Relaxed structures from a DFT study of a Si dangling bond (backed by two O and one Si) near the interface of SiO2 on Si(110)

They can include metastable forms and reference structures, such as a clean host or a free molecule. Learned potentials proposed many of the starting structures, and made any amorphous part.

A reaction's end (FH7O74Si152), relaxed in r2SCAN:
234
Lattice="10.8886 0 0 0 11.5491 0 -0.1241 0.8352 31.0585" pbc="T T T"
Si 1.505 4.096 0.53
Si 1.49 0.312 0.605
Si 7.913 2.149 0.635
Si 2.847 6.039 0.689
Si 7.94 6.077 0.658
Si 1.42 7.895 0.651
Si 2.712 9.864 0.693
Si 6.607 0.205 0.837
Si 2.889 2.2 0.763
Si 6.667 8.034 0.846
Si 8.052 9.926 0.806
Si 6.662 4.125 0.856
Si 9.496 2.195 2.432
Si 0.018 4.114 2.429
Si 0.006 0.294 2.486
Si 9.513 6.041 2.451
Si -0.01 7.959 2.541
Si 9.533 9.906 2.615
Si 4.06 6.044 2.701
Si 3.981 9.883 2.685
Si 5.333 0.249 2.766
Si 4.04 2.207 2.784
Si 5.387 4.119 2.783
Si 5.373 7.997 2.769
Si 8.181 2.197 4.447
Si 1.291 0.282 4.498
Si 1.285 4.129 4.465
Si 8.186 6.045 4.454
Si 1.295 7.967 4.523
Si 6.815 0.272 4.571
Si 2.631 2.207 4.614
Si 6.833 4.123 4.591
Si 2.65 6.047 4.559
Si 6.826 7.974 4.59
Si 2.633 9.899 4.576
Si 8.18 9.902 4.554
Si 10.859 0.28 6.447
Si 9.503 2.201 6.411
Si 10.853 4.131 6.417
Si 9.501 6.056 6.418
Si 5.429 0.281 6.475
Si 4.062 2.208 6.484
Si 5.436 4.128 6.483
Si 4.062 6.049 6.456
Si 5.429 7.976 6.485
Si 10.86 7.974 6.467
Si 4.06 9.903 6.463
Si 9.511 9.902 6.485
Si 8.146 2.207 8.346
Si 1.348 4.133 8.342
Si 8.142 6.061 8.348
Si 1.355 0.281 8.365
Si 6.785 0.282 8.395
Si 2.712 2.209 8.4
Si 6.788 4.132 8.4
Si 2.716 6.055 8.383
Si 1.357 7.98 8.383
Si 6.781 7.982 8.412
Si 2.718 9.906 8.401
Si 8.143 9.905 8.398
Si -0.007 0.282 10.29
Si 5.434 0.284 10.319
Si 4.074 2.21 10.319
Si 9.521 2.208 10.264
Si -0.011 4.14 10.267
Si 5.435 4.136 10.321
Si 4.079 6.063 10.309
Si 9.52 6.067 10.26
Si 0.003 7.985 10.316
Si 5.437 7.988 10.345
Si 4.075 9.909 10.336
Si 9.526 9.904 10.305
Si 2.702 2.21 12.225
Si 8.165 2.209 12.193
Si 6.812 4.143 12.228
Si 1.36 4.15 12.189
Si 2.725 6.073 12.228
Si 8.17 6.073 12.185
Si 8.185 9.908 12.236
Si 1.353 11.828 12.219
Si 6.814 11.822 12.224
Si 1.36 7.993 12.261
Si 6.807 8.001 12.271
Si 2.723 9.915 12.272
Si 4.102 2.193 14.112
Si 9.565 2.214 14.082
Si 0.011 4.147 14.11
Si 5.43 4.13 14.135
Si 4.109 6.092 14.137
Si 9.537 6.087 14.092
Si 0.009 11.828 14.149
Si 5.453 11.833 14.141
Si 0.024 7.997 14.213
Si 5.443 8.02 14.211
Si 4.059 9.923 14.232
Si 9.533 9.901 14.172
Si 1.512 4.12 15.93
Si 8.076 6.085 15.923
Si 8.254 2.232 16.007
Si 6.819 4.114 16.024
Si 2.743 6.096 16.036
Si 6.859 11.881 16.025
Si 2.814 2.175 16.057
Si 8.143 9.926 16.076
Si 1.359 11.866 16.085
Si 1.321 7.992 16.212
Si 6.731 8.027 16.199
Si 2.707 9.918 16.206
Si 9.553 5.957 17.677
Si 0.197 4.2 17.801
Si 9.666 2.341 17.911
Si 4.182 2.196 17.991
Si 5.497 4.133 17.974
Si 4.065 5.996 17.967
Si 9.497 9.952 17.984
Si 5.568 11.84 17.966
Si 0.003 11.851 18.024
Si 10.736 7.943 18.103
Si 5.308 7.961 18.183
Si 4.087 10.058 18.166
O 8.615 5.539 19.028
H 3.296 2.211 19.192
O 8.662 2.79 19.159
O 0.968 4.397 19.256
O 3.166 5.867 19.337
O 6.528 11.729 19.307
O 0.98 11.758 19.35
O 6.411 4.145 19.366
O 8.61 10.085 19.382
O 6.121 7.648 19.613
O 3.358 10.6 19.565
Si 7.99 4.166 19.674
H 9.104 6.711 19.995
Si 1.923 5.316 20.196
O 1.339 9.256 20.234
Si 1.887 10.755 20.254
Si 7.486 10.84 20.255
Si 0.358 7.965 20.502
O 9.485 7.358 20.65
O 1.143 6.569 20.825
Si 6.105 8.196 21.131
O 6.682 9.705 21.088
O 8.335 4.297 21.226
O 8.132 11.862 21.331
O 2.437 4.403 21.416
H 9.437 6.891 21.528
O 1.854 11.378 21.747
O 4.613 8.25 21.772
F 0.04 8.452 22.047
O 6.93 7.207 22.149
O 4.89 3.923 22.313
O 3.057 2.014 22.37
Si 3.299 3.61 22.494
O 6.619 2.025 22.72
Si 7.683 0.819 22.798
Si 8.673 4.608 22.752
Si 2.01 0.919 22.936
O 9.119 6.189 22.909
Si 6.027 3.387 23.341
O 9.892 3.705 23.257
O 0.646 1.679 23.386
Si 7.985 7.29 23.394
Si 4.401 8.337 23.378
O 8.334 8.869 23.538
O 8.98 1.256 23.631
O 7.286 4.389 23.556
O 6.938 11.179 23.567
O 3.154 9.271 23.726
H 0.404 9.363 23.889
Si 10.171 2.276 23.983
O 2.888 3.999 24.023
O 4.091 6.855 23.975
O 5.754 8.934 24.062
Si 7.144 9.748 24.243
O 2.557 11.72 24.265
O 0.733 9.802 24.683
O 5.298 3.223 24.785
Si 2.3 10.188 24.752
O 7.714 6.814 24.922
Si 3.855 3.763 25.312
Si 3.573 6.676 25.508
O 10.131 2.532 25.587
O 1.973 6.932 25.606
O 7.506 9.985 25.794
O 10.235 7.103 25.892
O 3.977 5.204 26.049
O 9.003 4.844 26.127
Si 8.766 6.444 26.112
O 3.234 2.655 26.291
O 2.805 9.984 26.283
H 6.541 0.741 26.357
O 4.329 7.821 26.356
Si 0.764 7.031 26.673
Si 9.442 3.418 26.758
Si 6.678 10.918 26.844
O 5.235 10.257 27.033
Si 4.006 9.238 27.074
O 8.114 2.76 27.421
O 8.136 7.025 27.473
O 1.343 1.295 27.571
O 0.858 5.75 27.64
Si 2.622 2.265 27.723
O 0.958 8.29 27.654
O 10.45 3.587 28.013
O 7.431 10.896 28.273
O 9.836 12.022 28.346
O 2.157 3.622 28.483
O 9.641 9.421 28.504
O 3.711 1.47 28.624
Si 0.782 4.469 28.594
O 3.789 8.83 28.631
O 7.359 4.927 28.714
Si 0.514 12.108 28.744
Si 7.431 3.328 28.779
Si 7.392 6.525 28.808
Si 0.32 9.164 28.834
O 5.906 2.817 28.851
O 5.881 7.113 28.866
O 1.081 10.596 28.903
Si 8.9 10.808 28.892
Si 4.727 7.961 29.633
Si 4.777 2.044 29.695
O 8.282 2.89 30.099
O 0.555 4.88 30.143
O 8.271 6.961 30.108
O 0.655 1.317 30.171
O 0.458 8.491 30.298
O 3.754 6.956 30.45
O 8.846 10.891 30.502
O 5.497 0.882 30.559
O 5.487 8.979 30.632
H 3.529 10.701 30.608
O 3.985 3.035 30.698
H 5.585 5.021 30.777

A reaction's end (FH7O74Si152), relaxed in r2SCAN:
234
Lattice="10.8886 0 0 0 11.5491 0 -0.1241 0.8352 31.0585" pbc="T T T"
Si 1.515 4.095 0.535
Si 1.5 0.321 0.607
Si 7.923 2.158 0.626
Si 7.956 6.084 0.635
Si 2.856 6.047 0.676
Si 1.43 7.902 0.662
Si 2.721 9.871 0.695
Si 6.622 0.211 0.835
Si 2.905 2.204 0.767
Si 6.671 4.134 0.844
Si 6.684 8.038 0.848
Si 8.065 9.931 0.802
Si 9.501 2.2 2.429
Si 0.026 4.117 2.432
Si 9.518 6.043 2.443
Si 0.012 0.299 2.486
Si -0.007 7.96 2.544
Si 9.54 9.91 2.615
Si 4.066 6.044 2.692
Si 3.989 9.886 2.684
Si 5.342 0.251 2.763
Si 4.051 2.209 2.787
Si 5.398 4.122 2.777
Si 5.38 7.996 2.767
Si 8.183 2.197 4.444
Si 8.187 6.044 4.449
Si 1.293 0.283 4.499
Si 1.287 4.129 4.468
Si 1.297 7.965 4.523
Si 6.817 0.271 4.571
Si 2.635 2.207 4.613
Si 6.835 4.123 4.59
Si 2.653 6.045 4.552
Si 6.827 7.972 4.59
Si 2.635 9.898 4.572
Si 8.18 9.901 4.55
Si 10.855 0.276 6.447
Si 9.499 2.197 6.411
Si 10.849 4.128 6.418
Si 9.496 6.052 6.418
Si 5.425 0.277 6.472
Si 4.058 2.204 6.486
Si 5.433 4.124 6.482
Si 4.059 6.044 6.452
Si 5.425 7.971 6.483
Si 10.855 7.969 6.463
Si 4.056 9.899 6.461
Si 9.507 9.898 6.483
Si 8.137 2.2 8.345
Si 1.339 4.125 8.344
Si 8.133 6.053 8.349
Si 1.346 0.274 8.368
Si 6.775 0.275 8.394
Si 2.702 2.202 8.4
Si 6.778 4.124 8.403
Si 2.707 6.047 8.379
Si 1.348 7.971 8.377
Si 6.771 7.974 8.412
Si 2.708 9.898 8.396
Si 8.134 9.898 8.394
Si 4.058 2.2 10.322
Si 9.507 2.197 10.266
Si -0.026 4.129 10.267
Si 5.42 4.125 10.324
Si 4.063 6.05 10.307
Si 9.504 6.055 10.266
Si -0.013 7.974 10.304
Si 5.422 7.977 10.343
Si 4.06 9.898 10.332
Si 9.512 9.895 10.304
Si -0.02 11.821 10.294
Si 5.418 11.823 10.315
Si 2.683 2.199 12.228
Si 8.147 2.196 12.193
Si 1.335 4.133 12.193
Si 6.792 4.126 12.234
Si 2.703 6.054 12.224
Si 8.149 6.056 12.194
Si 1.34 7.978 12.243
Si 8.162 9.896 12.231
Si 1.333 11.816 12.231
Si 6.793 11.812 12.221
Si 6.789 7.984 12.269
Si 2.703 9.9 12.263
Si 4.074 2.184 14.121
Si 9.527 2.196 14.095
Si -0.02 4.126 14.113
Si 4.087 6.067 14.132
Si 9.506 6.062 14.109
Si 5.423 11.823 14.132
Si 5.418 4.114 14.151
Si -0.013 7.977 14.176
Si 5.422 7.993 14.205
Si 4.045 9.905 14.215
Si 9.504 9.891 14.169
Si -0.018 11.816 14.163
Si 1.463 4.104 15.944
Si 8.217 2.204 16.027
Si 2.721 6.063 16.03
Si 8.087 6.051 15.979
Si 6.796 11.861 16.035
Si 2.778 2.165 16.064
Si 6.789 4.099 16.061
Si 1.312 7.971 16.137
Si 8.075 9.905 16.051
Si 1.332 11.849 16.104
Si 6.71 7.982 16.19
Si 2.682 9.9 16.172
Si 0.179 4.179 17.843
Si 9.517 5.94 17.799
Si 9.634 2.326 17.935
Si 9.428 9.968 17.941
Si 4.129 2.179 18.009
Si 5.46 4.111 18.021
Si 4.025 5.982 17.979
Si 10.697 7.968 17.978
Si -0.036 11.821 18.043
Si 5.477 11.802 17.971
Si 5.291 7.931 18.162
Si 4.019 9.985 18.151
O 8.578 5.515 19.092
H 3.23 2.169 19.202
O 8.601 2.764 19.153
O 1.028 4.28 19.27
O 3.084 5.942 19.33
O 6.454 11.702 19.301
O 6.372 4.126 19.405
O 8.566 10.082 19.375
O 0.865 11.578 19.402
O 3.2 10.366 19.545
O 6.106 7.649 19.589
Si 7.961 4.151 19.709
Si 1.885 5.303 20.197
Si 0.324 7.928 20.246
Si 1.814 10.659 20.349
Si 7.431 10.85 20.251
H 9.229 8.781 20.588
O 0.951 6.51 20.726
O 1.194 9.212 20.698
O 9.726 8.019 20.917
Si 6.124 8.159 21.119
O 6.683 9.683 21.086
O 8.313 4.177 21.262
O 8.085 11.883 21.303
O 2.467 4.512 21.468
O 1.949 11.448 21.742
O 4.643 8.199 21.783
O 7.004 7.184 22.091
O 4.932 3.982 22.349
O 3.078 2.099 22.375
Si 3.337 3.688 22.527
Si 8.73 4.596 22.741
Si 7.687 0.832 22.793
O 6.611 2.027 22.759
O 9.226 6.154 22.875
Si 2.076 0.966 22.951
H 10.795 6.911 23.078
O 9.964 3.704 23.245
F 0.576 7.553 23.242
Si 8.111 7.294 23.284
O 0.694 1.67 23.422
Si 6.071 3.419 23.369
Si 4.446 8.326 23.39
O 8.406 8.888 23.453
O 9.015 1.267 23.575
O 7.356 4.387 23.586
O 6.983 11.17 23.564
O 3.222 9.291 23.742
Si 10.204 2.273 23.975
O 4.116 6.856 24.003
O 5.821 8.912 24.032
O 2.928 4.055 24.06
H 0.506 9.159 24.168
Si 7.213 9.722 24.207
O 2.674 11.771 24.261
O 0.793 9.968 24.614
Si 2.375 10.245 24.744
O 5.338 3.259 24.813
O 7.82 6.861 24.84
Si 3.898 3.796 25.344
Si 3.62 6.693 25.543
O 10.122 2.526 25.579
O 2.023 6.938 25.668
O 7.577 9.947 25.763
O 10.281 7.125 25.925
O 9.038 4.868 26.113
O 4.03 5.227 26.098
Si 8.798 6.47 26.078
H 6.656 0.729 26.29
O 3.261 2.681 26.307
O 2.857 10.017 26.281
O 4.386 7.85 26.362
Si 9.452 3.434 26.742
Si 0.803 7.038 26.717
Si 6.753 10.909 26.793
O 5.293 10.288 26.985
Si 4.062 9.275 27.062
O 8.12 2.786 27.41
O 8.119 7.034 27.428
O 1.363 1.304 27.57
Si 2.64 2.275 27.729
O 0.873 5.766 27.693
O 1.005 8.309 27.68
O 10.465 3.589 27.998
O 7.468 10.891 28.243
O 9.857 12.033 28.348
O 2.167 3.623 28.501
O 9.673 9.428 28.5
O 3.726 1.475 28.63
Si 0.787 4.462 28.611
O 3.838 8.884 28.622
O 7.37 4.944 28.711
Si 0.534 12.123 28.747
Si 7.441 3.345 28.772
Si 7.403 6.543 28.782
Si 0.348 9.18 28.848
O 5.918 2.831 28.851
O 5.893 7.129 28.863
O 1.103 10.614 28.924
Si 8.925 10.813 28.885
Si 4.745 7.987 29.626
Si 4.795 2.05 29.696
O 8.293 2.903 30.092
O 8.285 6.98 30.084
O 0.67 1.338 30.173
O 0.544 4.853 30.163
O 0.465 8.505 30.311
O 3.752 6.987 30.43
O 8.853 10.894 30.494
O 5.517 0.886 30.554
O 5.503 8.991 30.639
H 3.538 10.705 30.611
O 4.003 3.035 30.706
H 5.586 5.03 30.772

A reaction's end (FH7O74Si152), relaxed in r2SCAN:
234
Lattice="10.8886 0 0 0 11.5491 0 -0.1241 0.8352 31.0585" pbc="T T T"
Si 1.526 4.09 0.529
Si 1.507 0.305 0.611
Si 7.931 2.144 0.624
Si 2.871 6.036 0.684
Si 7.962 6.068 0.656
Si 1.44 7.888 0.672
Si 2.729 9.858 0.7
Si 6.632 0.195 0.828
Si 2.91 2.191 0.758
Si 8.078 9.915 0.81
Si 6.676 4.118 0.85
Si 6.694 8.025 0.864
Si 9.509 2.188 2.427
Si 0.035 4.103 2.428
Si 0.019 0.287 2.49
Si 9.528 6.029 2.454
Si 0.001 7.948 2.552
Si 9.549 9.898 2.622
Si 4.077 6.032 2.698
Si 3.998 9.874 2.688
Si 5.35 0.239 2.757
Si 4.054 2.196 2.781
Si 5.402 4.107 2.78
Si 5.387 7.985 2.778
Si 8.19 2.184 4.441
Si 1.3 0.271 4.5
Si 1.294 4.115 4.466
Si 8.194 6.031 4.455
Si 1.305 7.954 4.529
Si 6.823 0.26 4.567
Si 2.642 2.195 4.611
Si 6.842 4.11 4.591
Si 2.659 6.033 4.553
Si 6.836 7.96 4.597
Si 2.642 9.887 4.574
Si 8.187 9.89 4.554
Si 10.861 0.264 6.446
Si 9.506 2.185 6.407
Si 10.855 4.116 6.415
Si 9.503 6.04 6.423
Si 5.431 0.266 6.468
Si 4.065 2.193 6.482
Si 5.439 4.113 6.481
Si 4.065 6.032 6.451
Si 5.431 7.959 6.487
Si 10.861 7.958 6.468
Si 4.063 9.888 6.462
Si 9.513 9.887 6.485
Si 8.143 2.188 8.339
Si 1.343 4.114 8.341
Si 1.351 0.263 8.366
Si 6.781 0.264 8.39
Si 2.707 2.192 8.394
Si 6.786 4.114 8.399
Si 2.711 6.037 8.373
Si 8.14 6.043 8.353
Si 1.352 7.961 8.383
Si 6.778 7.963 8.415
Si 2.712 9.886 8.394
Si 8.14 9.887 8.394
Si 4.063 2.19 10.313
Si 9.511 2.186 10.259
Si -0.021 4.118 10.264
Si 5.424 4.116 10.315
Si 4.068 6.042 10.297
Si 9.511 6.046 10.271
Si -0.007 7.964 10.315
Si 5.427 7.966 10.344
Si 4.064 9.886 10.328
Si 9.516 9.883 10.303
Si -0.015 11.81 10.289
Si 5.42 11.811 10.308
Si 2.688 2.189 12.218
Si 8.141 2.184 12.177
Si 1.343 4.128 12.188
Si 6.795 4.121 12.223
Si 2.711 6.046 12.211
Si 8.152 6.05 12.197
Si 8.163 9.884 12.227
Si 1.341 11.803 12.221
Si 6.793 11.798 12.213
Si 1.347 7.967 12.258
Si 6.787 7.974 12.275
Si 2.712 9.889 12.262
Si 4.089 2.176 14.101
Si 9.537 2.185 14.061
Si -0.028 4.118 14.097
Si 5.424 4.11 14.137
Si 4.086 6.062 14.121
Si 9.505 6.059 14.117
Si -0.019 11.804 14.143
Si 5.431 11.809 14.13
Si -0.01 7.97 14.199
Si 5.43 7.982 14.221
Si 4.048 9.889 14.216
Si 9.504 9.877 14.163
Si 1.444 4.081 15.926
Si 2.78 2.161 16.028
Si 8.249 2.197 15.995
Si 6.815 4.084 16.032
Si 2.68 6.043 15.989
Si 8.081 6.057 15.989
Si 6.84 11.859 16.008
Si 8.091 9.883 16.051
Si 1.342 11.847 16.069
Si 1.291 7.965 16.188
Si 6.694 7.982 16.23
Si 2.673 9.9 16.167
Si 0.177 4.135 17.841
Si 9.524 5.888 17.798
Si 9.65 2.272 17.914
Si 4.005 5.942 17.894
Si 5.526 11.845 17.927
Si 4.131 2.182 17.958
Si 5.469 4.097 17.962
Si 9.425 9.978 17.959
Si 0.005 11.789 18.012
Si 10.65 7.947 18.061
Si 4.053 10.059 18.1
Si 5.162 7.934 18.153
O 8.606 2.676 19.138
O 8.601 5.418 19.121
H 3.249 2.178 19.163
O 0.971 4.263 19.296
O 3.087 5.828 19.254
O 8.591 10.267 19.344
O 6.433 11.782 19.297
O 6.371 4.076 19.358
O 0.89 11.544 19.381
O 3.342 10.617 19.498
Si 7.945 4.035 19.708
O 5.661 7.545 19.663
H 8.108 6.827 19.95
Si 1.917 5.242 20.18
O 7.983 7.773 20.157
Si 7.408 10.902 20.239
Si 0.568 7.954 20.263
Si 1.942 10.724 20.306
O 1.566 9.168 20.544
H 8.767 8.055 20.653
O 1.087 6.511 20.756
O 6.623 9.723 21.008
Si 6.131 8.161 21.096
O 8.248 4.077 21.269
F 10.249 8.287 21.277
O 8.045 11.921 21.317
O 2.491 4.435 21.434
O 1.937 11.448 21.738
O 4.64 8.373 21.815
O 6.742 7.16 22.284
O 3.113 2.061 22.398
O 4.939 3.971 22.368
Si 3.351 3.654 22.529
Si 8.69 4.585 22.725
Si 7.676 0.835 22.817
O 6.562 1.994 22.822
O 9.072 6.165 22.76
Si 2.067 0.961 22.955
O 9.957 3.743 23.241
Si 7.974 7.226 23.339
O 0.69 1.699 23.39
Si 6.056 3.402 23.408
Si 4.432 8.382 23.403
O 8.325 8.817 23.47
O 9.008 1.306 23.572
O 7.352 4.346 23.62
O 7.02 11.155 23.593
O 3.14 9.263 23.799
Si 10.205 2.305 23.959
O 2.907 4.044 24.046
O 4.117 6.887 23.996
O 5.746 8.988 24.155
Si 7.188 9.71 24.244
O 2.629 11.763 24.277
H 0.322 9.196 24.656
O 0.736 10.061 24.682
O 5.311 3.274 24.848
Si 2.34 10.25 24.793
O 7.789 6.797 24.901
Si 3.859 3.803 25.347
Si 3.593 6.71 25.519
O 10.147 2.538 25.57
O 1.986 6.968 25.611
O 7.603 9.935 25.793
O 10.28 7.156 25.917
O 3.964 5.239 26.089
Si 8.812 6.462 26.11
O 9.091 4.872 26.154
H 6.666 0.709 26.325
O 3.224 2.682 26.303
O 2.845 10.027 26.324
O 4.34 7.834 26.395
Si 0.804 7.018 26.707
Si 9.479 3.421 26.752
Si 6.762 10.885 26.818
O 5.3 10.265 26.998
Si 4.056 9.269 27.084
O 8.137 2.781 27.408
O 8.159 7.033 27.467
O 1.367 1.282 27.582
O 0.887 5.717 27.637
Si 2.641 2.258 27.734
O 1.015 8.268 27.698
O 10.483 3.554 28.018
O 7.47 10.859 28.274
O 9.86 12.005 28.354
O 2.179 3.6 28.524
O 9.684 9.402 28.504
O 3.742 1.46 28.617
Si 0.802 4.445 28.607
O 3.845 8.887 28.649
O 7.372 4.936 28.713
O 5.931 2.817 28.848
Si 7.452 3.337 28.769
Si 7.416 6.535 28.802
Si 0.537 12.098 28.754
O 5.909 7.131 28.873
Si 0.357 9.154 28.858
O 1.11 10.589 28.928
Si 8.934 10.784 28.898
Si 4.757 7.981 29.639
Si 4.807 2.033 29.688
O 8.303 2.896 30.09
O 0.564 4.878 30.149
O 8.296 6.96 30.109
O 0.669 1.312 30.18
O 0.473 8.485 30.323
O 3.767 6.974 30.438
O 5.53 0.868 30.545
O 8.876 10.862 30.508
H 3.545 10.694 30.616
O 4.013 3.013 30.702
O 5.513 8.981 30.658
H 5.595 5.02 30.776

A reaction's end (FH7O74Si152), relaxed in r2SCAN:
234
Lattice="10.8886 0 0 0 11.5491 0 -0.1241 0.8352 31.0585" pbc="T T T"
Si 1.512 4.081 0.539
Si 1.508 0.305 0.611
Si 7.927 2.14 0.63
Si 7.956 6.069 0.643
Si 2.855 6.027 0.692
Si 1.437 7.887 0.656
Si 2.728 9.856 0.696
Si 6.625 0.194 0.833
Si 2.906 2.192 0.769
Si 6.675 4.116 0.848
Si 8.069 9.914 0.803
Si 6.683 8.023 0.851
Si 9.506 2.185 2.431
Si 0.027 4.102 2.436
Si 9.523 6.03 2.445
Si 0.017 0.284 2.487
Si -0.002 7.949 2.538
Si 9.543 9.896 2.616
Si 4.072 6.031 2.7
Si 3.995 9.873 2.685
Si 5.347 0.238 2.763
Si 4.056 2.197 2.787
Si 5.403 4.109 2.779
Si 5.384 7.984 2.771
Si 8.19 2.185 4.444
Si 1.3 0.272 4.498
Si 1.294 4.117 4.468
Si 8.195 6.034 4.451
Si 1.304 7.955 4.518
Si 6.824 0.261 4.57
Si 2.641 2.196 4.613
Si 6.844 4.112 4.589
Si 2.658 6.035 4.555
Si 6.835 7.962 4.591
Si 2.642 9.887 4.572
Si 8.187 9.891 4.551
Si -0.024 0.267 6.445
Si 9.509 2.188 6.408
Si 10.858 4.119 6.417
Si 9.506 6.044 6.419
Si 5.433 0.269 6.471
Si 4.067 2.196 6.483
Si 5.442 4.116 6.478
Si 4.068 6.036 6.451
Si -0.024 7.962 6.458
Si 5.435 7.963 6.483
Si 4.066 9.891 6.459
Si 9.516 9.89 6.48
Si 8.149 2.193 8.34
Si 1.35 4.12 8.341
Si 1.359 0.268 8.363
Si 6.786 0.269 8.391
Si 2.713 2.197 8.397
Si 6.791 4.118 8.396
Si 2.718 6.041 8.375
Si 8.145 6.047 8.352
Si 1.359 7.965 8.371
Si 6.784 7.968 8.411
Si 2.72 9.892 8.393
Si 8.145 9.892 8.389
Si 4.072 2.197 10.316
Si 9.521 2.193 10.258
Si -0.013 4.125 10.264
Si 5.434 4.122 10.314
Si 4.078 6.047 10.299
Si 9.517 6.052 10.27
Si 0 7.971 10.298
Si 5.437 7.972 10.341
Si 4.075 9.893 10.327
Si 9.525 9.892 10.295
Si -0.005 11.817 10.287
Si 5.431 11.82 10.313
Si 2.698 2.198 12.222
Si 8.161 2.193 12.182
Si 1.351 4.133 12.187
Si 6.808 4.125 12.22
Si 2.72 6.053 12.213
Si 8.165 6.055 12.202
Si 1.358 7.976 12.232
Si 8.177 9.896 12.22
Si 1.353 11.812 12.219
Si 6.807 11.811 12.218
Si 6.804 7.984 12.268
Si 2.722 9.898 12.259
Si 4.091 2.183 14.113
Si 9.551 2.19 14.075
Si -0.006 4.126 14.106
Si 5.433 4.114 14.13
Si 4.108 6.072 14.117
Si 9.522 6.063 14.123
Si 9.523 9.893 14.15
Si 0.005 11.815 14.147
Si 5.443 11.825 14.136
Si 0.003 7.979 14.163
Si 5.444 7.997 14.208
Si 4.063 9.907 14.213
Si 1.483 4.108 15.928
Si 8.247 2.196 16.005
Si 6.827 4.086 16.017
Si 2.736 6.068 16.008
Si 8.097 6.053 15.998
Si 8.109 9.912 16.034
Si 6.816 11.86 16.041
Si 2.796 2.169 16.056
Si 1.333 7.977 16.117
Si 1.345 11.855 16.093
Si 6.732 7.996 16.198
Si 2.697 9.911 16.167
Si 0.205 4.185 17.829
Si 9.535 5.934 17.815
Si 9.658 2.334 17.911
Si 4.084 5.973 17.918
Si 10.691 7.978 17.936
Si 9.434 9.986 17.945
Si 4.156 2.197 17.994
Si 5.51 4.112 17.959
Si -0.017 11.837 18.036
Si 5.497 11.817 17.986
Si 4.029 10.005 18.148
Si 5.294 7.949 18.159
O 8.628 2.778 19.126
H 3.267 2.216 19.194
O 8.685 5.534 19.194
O 6.419 4.176 19.342
O 1.051 4.304 19.255
O 3.209 5.838 19.301
O 8.517 10.105 19.309
O 6.437 11.732 19.337
O 0.907 11.657 19.39
O 3.207 10.384 19.543
O 6.049 7.656 19.615
Si 7.99 4.149 19.714
Si 1.971 5.287 20.161
Si 0.417 7.935 20.156
Si 7.434 10.843 20.248
Si 1.824 10.71 20.337
O 1.15 9.277 20.646
O 1.135 6.574 20.657
H 9.423 7.131 21.002
O 9.881 7.984 20.999
Si 6.055 8.199 21.136
O 6.652 9.701 21.085
O 8.26 4.097 21.281
O 8.107 11.864 21.304
O 2.487 4.498 21.455
O 4.572 8.284 21.796
O 1.948 11.447 21.758
O 6.893 7.197 22.119
O 3.09 2.092 22.352
O 4.942 3.968 22.355
Si 3.347 3.678 22.52
H 10.575 8.083 22.494
Si 8.69 4.561 22.749
Si 7.699 0.816 22.789
O 6.592 1.986 22.757
O 9.083 6.139 22.794
Si 2.089 0.978 22.958
O 9.957 3.717 23.253
Si 8.002 7.245 23.324
F 0.243 8.019 23.267
O 0.706 1.685 23.422
Si 6.058 3.371 23.382
Si 4.38 8.371 23.409
O 8.337 8.831 23.483
O 9.022 1.279 23.564
O 7.344 4.323 23.628
O 7.008 11.16 23.576
O 3.139 9.302 23.799
Si 10.21 2.282 23.974
O 2.917 4.04 24.047
O 4.081 6.881 23.989
O 5.755 8.953 24.061
H 0.417 9.375 24.245
Si 7.178 9.713 24.227
O 2.717 11.811 24.269
O 5.309 3.218 24.818
O 0.766 10.127 24.753
Si 2.361 10.312 24.807
O 7.759 6.797 24.872
Si 3.878 3.787 25.338
Si 3.576 6.691 25.524
O 10.129 2.52 25.581
O 1.973 6.911 25.627
O 7.556 9.928 25.781
O 10.243 7.122 25.939
O 9.032 4.849 26.133
O 4.013 5.228 26.071
Si 8.774 6.446 26.096
O 3.236 2.687 26.311
O 2.876 10.077 26.331
H 6.609 12.246 26.315
O 4.318 7.844 26.368
Si 0.777 7.024 26.702
Si 9.455 3.415 26.75
Si 6.743 10.882 26.825
Si 4.04 9.262 27.098
O 5.308 10.227 27.063
O 8.125 2.761 27.417
O 8.098 7.021 27.441
O 1.362 1.298 27.576
Si 2.634 2.275 27.738
O 0.861 5.758 27.688
O 1.011 8.299 27.657
O 10.466 3.574 28.008
O 7.481 10.885 28.261
O 9.866 12.019 28.358
O 2.163 3.621 28.515
O 9.684 9.412 28.502
O 3.725 1.472 28.63
Si 0.782 4.459 28.614
O 7.376 4.923 28.722
O 3.805 8.845 28.651
Si 7.447 3.325 28.777
Si 7.391 6.523 28.794
Si 0.363 9.164 28.836
Si 0.543 12.108 28.751
O 5.923 2.815 28.856
O 5.878 7.1 28.872
O 1.115 10.6 28.922
Si 8.939 10.796 28.895
Si 4.734 7.957 29.641
Si 4.795 2.039 29.698
O 8.299 2.881 30.097
O 8.276 6.968 30.092
O 0.679 1.32 30.178
O 0.541 4.854 30.167
O 0.488 8.482 30.297
O 3.757 6.95 30.452
O 8.871 10.869 30.505
O 5.513 0.872 30.556
O 5.5 8.967 30.645
H 3.546 10.694 30.613
O 4.006 3.026 30.709
H 5.592 5.012 30.775
